Calculated properties

formula, space group, system, method, energy per atom referenced to form 1 in space group P63mc [meV atom⁻¹]
ZnTe, "P6_3mc, No. 186", input structure: variant 2 in space group P63mc, PBEsol+D3, -0.080